| crystal | space group | theory | vertical distance between the top and bottom atoms of a layer [Å] | single-layer strain on separation from the parent crystal [%] | interlayer distance in the bulk crystal [Å] | closest interlayer contact distance [Å] |
|---|---|---|---|---|---|---|
| monoclinic nickel cobalt selenide Ni₃CoSe₈ | C2/m, no. 12 | r2SCAN+rVV10 | 2.61 | -3.3 | 5.01 | 3.25 |